- reaction HfCp2(NH)* → HfCp2N* + H* on Hf/N-terminated HfN(100): rev-vdW-DF2 (remark: this method puts whole depositions too far uphill; an adsorbate's ring lies on the surface, and has nearly left its metal) ΔE of reaction with adsorbates at infinite separation 0.26 eV
- bare MgO(100), Cl atom (bonded to Si, and to Mg of the surface; Cl-Si 2.11 Å, Cl-surface Mg 2.75 Å) of intact adsorbed SiHCl3, coverage 0.71 per nm²: HSE06 ΔSCF on r2SCAN+rVV10 geometries (remark: its lab check passed, but had no case like this; a bond of the surface opens) Cl 2p3/2 core ionization energy (relative to the vacuum level of the surface with no adsorbate, calibrated using one experimental peak) 204.15 eV
- amorphous multicomponent oxide with In, Ga and Zn cations in a mole ratio of 4:2:3, O atom (neighbours Zn at 1.88 Å (which has 3 O), Zn at 1.97 Å (4 O), In at 2.00 Å (4 O); 2.32 Å from the defect) at an O vacancy holding one H (charge 0; as H on metal; the missing O was bonded to 2 In and 1 Zn; nearest metals Zn at 1.9 Å, In at 1.9 Å, In at 2.9 Å, In at 2.9 Å and Ga at 3.2 Å): HSE06 on r2SCAN geometries (remark: not checked against measurements; a learned potential made the glass; this form is never the stable one in HSE06) A_iso(¹⁷O) -13.0 MHz, smallest-magnitude ¹⁷O A-tensor principal component -3.5 MHz, intermediate-magnitude principal value of the ¹⁷O hyperfine tensor -4.1 MHz, principal ¹⁷O hyperfine coupling constant of largest magnitude -31.4 MHz
- AlRu (Pm3̄m), vacancy-mediated Be diffusion, Ru-substitutional, in a pair with V_Ru, rich limits at Δμ_i = 0 or zero vacancy formation energy, whichever is reached first, without other compounds: RPBE on r2SCAN geometries (remark: the same calculation in r2SCAN missed its lab check; an upper bound; diffusion in real samples may be far faster) E_a for diffusion, equilibrium c_v, Ru-rich 3.55 eV, E_a for diffusion, equilibrium c_v, Al-rich 2.28 eV
- Cu₂Lu (Imma), (010)-oriented single crystal, current direction [100], completely diffuse boundary scattering at the surfaces: r2SCAN + a Boltzmann size-effect model (remark: not checked against measurements; its bulk resistivity comes from a calculation that missed its lab check) ρ(295 K) of a square wire, w = h = 5 nm 22.8 μΩ cm, ρ(295 K) of a square wire, w = h = 10 nm 17.7 μΩ cm, ρ(295 K) of a square wire, w = h = 20 nm 15.2 μΩ cm
- alpha-GaN, pair made of a Mn dopant on a Ga site and an interstitial F atom, charge +1, spin 1, about Cs symmetry, nucleus: Ga with 4 N at 1.92 to 1.97 Å, 3.22 Å from the atom with the most spin, mean of 2 alike: PBEsol on HSE06 geometries (remark: may be spin-contaminated) e²qQ/h for ⁶⁹Ga 15.5 MHz, Voronoi spin population of the atom 0.006 electrons
- reaction SnCl₂(g) + Si₂Cl₆(g) → Sn(SiCl₃)Cl(g) + SiCl₄(g): ωB97M-V//ωB97X-D3(BJ) quantum tunnelling correction factor at 100 °C from the Eckart model for the highest transition state 1, quantum tunnelling correction factor at 200 °C from the Eckart model for the highest transition state 1, quantum tunnelling correction factor at 300 °C from the Eckart model for the highest transition state 1, quantum tunnelling correction factor at 400 °C from the Eckart model for the highest transition state 1
- HfO₂(1̄11) (monoclinic, clean surface), one impact of a neutral 25 eV Xe atom, 0° off-normal, 0 K slab, initial line of flight 0.80 Å from O (z = 1.2 Å) and 1.59 Å from Hf (z = 1.2 Å), depth z positive into the slab from the outermost host atom: r2SCAN molecular dynamics (remark: one trajectory, not a mean) ΔPE at 1.3 fs -0.05 eV, ΔPE at 11.6 fs -0.08 eV, ΔPE at 22.3 fs 0.01 eV, ΔPE at 33 fs 0.86 eV, ΔPE at 43.9 fs 4.21 eV, ΔPE at 58 fs 11.48 eV
- the reaction HCl* → Cl* + H* on Ni(111): r2SCAN+rVV10//rev-vdW-DF2 (remark: not checked against measurements) ΔE of reaction with adsorbates at infinite separation -1.96 eV
- am-Ga₂O₃, O atom (bonded to 3 Ga; 2.62 Å from the defect) at an O vacancy (charge 0; the missing O was bonded to 3 Ga; nearest metals Ga at 1.4 Å, Ga at 1.5 Å, Ga at 2.3 Å, Ga at 3.3 Å and Ga at 3.3 Å): DFT (r2SCAN) (remark: such values missed their lab check; a learned potential made the glass) electric quadrupole coupling constant C_Q of the O-17 nucleus 5.40 MHz, electric-field-gradient (EFG) asymmetry η 0.38
- monoclinic ZrO₂ (P2₁/c), pair made of a Ti dopant on a Zr site and a vacant O site, charge 0, spin 1, on the O site with 3 Zr at a mean 2.09 Å, about C1 symmetry, nucleus: Zr with 6 O at 2.03 to 2.26 Å, 3.39 Å from the atom with the most spin: DD-PBE0 on HSE06 geometries (remark: hardly checked against measurements for such a metal; the isotropic part lacks core polarization) axial hyperfine parameter b of ⁹¹Zr (defined by A∥ = a + 2b) -4.88 MHz
- missing Si atom close to the HfO₂/Si(001) heterointerface, in Si, d = 1.7 Å from interface 1 (top Si(001) face/HfO₂), site CN = 4 (Si): HISS (remark: one site in one model; the defect moves or rebonds away from this site; includes a wider rearrangement of the stack; not converged with the cell's size; the same calculation in HSE06 missed its lab check) effective correlation energy U_eff at charge state +1 0.17 eV, effective correlation energy U_eff at charge state 0 1.60 eV
- amorphous In-Ga-Zn oxide (In:Ga:Zn = 1:3:2), O atom (bonded to 2 Ga and 1 Zn; 3.83 Å from the defect) at an O vacancy with one H 3.9 Å away (charge -1; as H on metal; the missing O was bonded to 1 Ga and 3 Zn; the metals nearest to the vacant site are Ga at 1.6 Å, Zn at 1.6 Å, Ga at 2.0 Å, Ga at 3.2 Å and Ga at 3.3 Å): LAK on r2SCAN geometries (remark: such values missed their lab check; a learned potential made the glass; it may ionize in a larger cell; metals trap two of the electrons, and in HSE06 such forms are almost never as stable as charge +1) electric quadrupole coupling constant C_Q of the O-17 nucleus 4.47 MHz
- gaseous Si(O)H2, name: dihydridooxosilicon: binary-encounter-Bethe (BEB) theory on G0W0 levels//ωB97X-D3(BJ) (remark: not checked against measurements) electron-impact ionization rate constant (Maxwellian EEDF, T_e = 2 eV) 9.3e-17 m³/s, electron-impact ionization rate constant (Maxwellian EEDF, T_e = 3 eV) 9.2e-16 m³/s, electron-impact ionization rate constant (Maxwellian EEDF, T_e = 5 eV) 6.8e-15 m³/s, electron-impact ionization rate constant (Maxwellian EEDF, T_e = 10 eV) 3.8e-14 m³/s
- amorphous Ga-Zn-O with Ga:Zn = 1:1, Ga atom (bonded to 4 O; 3.19 Å from the defect) at interstitial H (charge -1; as H on metal; nearest metals Zn at 1.7 Å, Ga at 1.8 Å, Zn at 3.1 Å, Zn at 3.2 Å and Ga at 3.2 Å): DFT (r2SCAN) (remark: such values missed their lab check; a learned potential made the glass; usually not the lowest form at this charge) gallium-71 quadrupolar coupling C_Q 17.2 MHz, electric-field-gradient (EFG) asymmetry η 0.42
- hydroxylated α-Al₂O₃(0001), with 15.3 bridging OH per nm², reaction O-H* + (O)2SiH2* → (O)3SiH* + H2 (later ligand exchange; following O-H* + SiH2Cl2 → O-SiH2Cl* + HCl and then O-H* + O-SiH2Cl* → (O)2SiH2* + HCl; the grafted Si is bonded to two O of the surface), 1.37 nm² supercell: r2SCAN+rVV10 pre-reaction HOMO level of the slab relative to E_vac -5.93 eV, slab LUMO energy relative to vacuum before the reaction step -0.70 eV, change in the supercell dipole moment along the outward surface normal from the pre-reaction surface to the TS -0.38 e Å